Calculated properties

| crystal | symmetry | system | functional | remark | result |
|---|---|---|---|---|---|
| In3ScZr3 | - | thin (0001)-oriented layer, ca. 12 Å thick, in the ordered crystal's own setting | HISS | - | theoretical energy band gap 0.00 eV |
| MgSb2Zr(10-10) surface | #164 | 3.5 Å thick layer | HSE06 hybrid DFT | doubtful: this k-mesh is coarse for a metal | work function 4.48 eV |
| LiUO3 | R3c | (11-20) surface, 5.4 Å film | HSE06 hybrid DFT | - | largest local spin magnetic moment μ_spin 0.799 μ_B |
| ZrSn3Se8 | P2/m | - | r²SCAN+rVV10 | doubtful: it includes the strain energy of another functional's geometry | enthalpy of formation -0.68 eV/atom |
| InVO4 | Cmcm | Sc substituting for V, 1 in 6 | HSE06 hybrid DFT | - | a 5.768 Å; cell parameter along the b axis 8.692 Å; unit-cell parameter c 6.632 Å; ⟨d⟩ from the doped site to its 4 NNs 1.971 Å; volume change per atom 1.716 % |
| S5SeSn3 | #8 | - | B1WC | - | theoretical energy band gap 2.04 eV |
| CoMn8 | #139 | - | r2SCAN meta-GGA | not the ground state; doubtful | N(E) within ~0.4 eV of EF 1.428 states/eV per atom |
| MnRhSi | #62 | point defect Au_Rh, 1-in-8 replacement | DFT-LDA | - | N(E) within ~0.4 eV of EF 0.586 states/eV per atom; near-EF spin polarization -34.34 %; cell spin magnetic moment 27.06 μ_B; largest local spin magnetic moment μ_spin 3.338 μ_B |
| Cr3N4Ta4W | #107 | - | MACE-MPA-0 (machine-learned potential) | - | shear modulus (VRH average) 112.1 GPa; Young's modulus (Voigt–Reuss–Hill average) 296.3 GPa; maximum zone-centre phonon frequency ω_max of the modelled cell 440.6 1/cm; ΔE_mix vs. P4/nmm TaCrN and P4/nmm TaWN 1.222 meV atom⁻¹; VRH Poisson's ratio 0.322; isotropic aggregate VP 5.607 km/s |
| AcMnOTe2 | #12 | point defect Ar_i^0, supercell size: 30 atoms | HSE06 hybrid DFT | not the ground state | cell spin magnetic moment 25.84 μ_B; largest local spin magnetic moment μ_spin 4.444 μ_B |
| α-C2SiTi3 | - | point defect S_C, 1-in-16 replacement | PET-MAD-S 1.6 (machine-learned potential) | - | substitution energy E_sub 0.04 eV |
| Bi4MgO8 | #1 | point defect Se_Bi (site 3 of 4), 1-in-8 replacement | r2SCAN meta-GGA | - | theoretical largest energy gap near the Fermi level 1.452 eV; theoretical E_LUMO − E_HOMO 0.000 eV |
| Co3GaTi2(10-10) surface | #164 | 10.6 Å thick layer | r²SCAN+rVV10 | doubtful | work function 4.23 eV |
| La2ScTe6Y3 | #2 | - | v2-sregTM | - | N(E) within ~0.4 eV of EF 0.697 states/eV per atom |
| Cd2MgTe3 | #9 | point defect Ag_Cd (site 2 of 2), 1-in-12 replacement | GGA-PBEsol | - | substitution energy E_sub 1.39 eV |
| As2Ga6NP3 | #1 | - | r2SCAN meta-GGA | - | a 3.803 Å; cell parameter along the b axis 6.596 Å; unit-cell parameter c 10.03 Å |